Simulation summary

Crystal  Symmetry  Case  Method  Remark  Electron work function [eV]  experiment
TiN  Fm-3m  (243) surface, unreconstructed, vicinal to Ti-ended (111), second lowest-energy edge termination in PBEsol at midway chemical potentials, whose least coordinated atom is Ti with 2 neighbours, stoichiometric  r²SCAN+rVV10 on rescaled PBEsol geometries  not checked against measurements; run without spin, though a magnetic state lies lower  4.0  TiN (Fm-3m): work function = 3.74 eV